DFT results

Measurements on NbC (Fm-3m) find a density of 7780 kg/m³ (298 K) and a cohesive energy of 8.31 eV per atom (NaCl type). r²SCAN gives rock-salt niobium monocarbide a density of 7.74 g/cm³, a cohesive energy of 7.65 eV/atom and a states at Fermi level of 0.351 per eV per atom.
In experiments on Na3AlP2 (Ibam), the density is 1.94 g/cm³ (orthorhombic, X-ray density). r2SCAN+rVV10 gives Na3AlP2 in Ibam a density of 1.99 g/cm³, an energy above competing phases of -62 meV/atom and a cohesive energy of 3.02 eV/atom.